r2SCAN meta-GGA run on GdRh (Pm-3m), (221) surface finished: surface energy per unit area = 1.34 J m-2